Computed values

ωB97X-D3(BJ) gives gaseous Ti(MeCp)F3⁺ (doublet, cation of: trifluoro(methylcyclopentadienyl)titanium) a smallest F-Ti-MeCp angle of 108 degrees and a largest F-Ti-MeCp angle of 113 degrees.